Simulation summary

When I trapped at a vacancy in Cu (Fm-3m) (I next to 12 Cu) is calculated with r2SCAN meta-GGA, the vibrational energy ħω of I in the fixed host (lowest of three modes) is 15 meV, the vibrational energy ħω of I in the fixed host (middle of three modes) is 15 meV and the vibrational energy ħω of I in the fixed host (highest of three modes) is 15 meV.